{"formula": "Ru(0001) (clean) vs. a-TiO2 (4.1 OH nm⁻²)", "case": "initial uptake of tricarbonyl(trimethylenemethane)ruthenium after the inhibitor trimethoxy(propyl)silane (100 Pa; a layer with a one-molecule gap in each cell wherever it stays), precursor at 10 Pa", "xc": "transition-state theory on r²SCAN+rVV10 (no better than guessing on published processes)", "remark": "this method missed its lab check on sticking probabilities; first steps on ideal surfaces, not a film's selectivity; one patch of a glass that a learned potential made; the limits are for a further step that takes 1 s or no time; this approach missed its lab check on selectivity; uptake on Ru(0001) may be too high", "lower limit of log10 of the uptake rate on Ru(0001) over that on TiO2 (250 °C)": 9.8, "lower limit of log10 of the uptake rate on Ru(0001) over that on TiO2 (350 °C)": 9.0, "upper limit of log10 of the uptake rate on Ru(0001) over that on TiO2 (250 °C)": 12.0, "upper limit of log10 of the uptake rate on Ru(0001) over that on TiO2 (350 °C)": 12.9}